DFT results

NaBH4 (P4_2/nmc) by r2SCAN+rVV10 → density 1.20 g cm⁻³, decomposition energy (negative if stable) -85 meV/atom, cohesive energy per atom 3.19 eV per atom [expt.: NaBH4 (Fm-3m): density 1074 kg/m³ (298 K)]
Ba2LaSbO6 (R-3) by HSE06 hybrid DFT → volume 16.0 Å^3/atom
CaTaO3(OH) (Pc) by r2SCAN, of the electrons alone, at long wavelengths → optical refractive index 1.996, refractive index anisotropy (Δn) 0.140
Zr4C3O (R-3m) by r2SCAN meta-GGA → net spin moment 0.00 μB/atom
CuNbO3 (C2/m) by r2SCAN+rVV10 → formation energy -2.16 eV per atom
SrNiF6 (R-3), temperature: 300 by Boltzmann equation in r2SCAN+U → isotropic average of the lattice thermal conductivity tensor at 300 K (Boltzmann transport, r2SCAN meta-GGA) 2.66 W/(m·K)
Ti2InN (R-3m) by isotropic Eliashberg theory in PBEsol → superconducting critical temperature Tc from the isotropic Eliashberg equations 3.8 K [expt.: Ti2InN (Cr2AlC type, P63/mmc): superconducting temperature 7.3 K (polycrystal, resistivity)]
YAlSi (P6_3/mmc) by GGA-PBEsol → phonon-limited electrical resistivity at 300 K in the lowest-resistivity direction 19.96 μΩ·cm, ratio of the largest to the smallest principal resistivity 1.47, resistivity due to phonon scattering at 77 K, calculated with Ziman's formula 2.88 μΩ·cm, phonon-limited (1/ρ)(dρ/dT) at T = 300 K 0.39 % per K, τ_Drude(300 K) 31.6 fs, unscreened plasma energy ħω_p calculated with the PBEsol functional 2.63 eV
CuNiMn2O6 (R3) by r2SCAN+U → formation energy -1.53 eV per atom
Cs2Au2TeS (Pmm2) by at 0 K, r2SCAN → maximum clamped Pockels coefficient r^S 0.90 pm/V, largest product of refractive index cubed and clamped Pockels coefficient 8.3 pm/V, maximum clamped n³r/ε (ε along the applied field) 1.02 pm/V
HgZnI4 (P2_1/m) by a calculation of effective masses (r2SCAN on HSE06+D3's structure, without spin-orbit coupling) → depth of the highest opposite-spin valence state below the valence band maximum 0.00 eV
(NH4)2Te (Fm-3m) by HSE06 hybrid DFT → theoretical direct gap Eg^dir 3.96 eV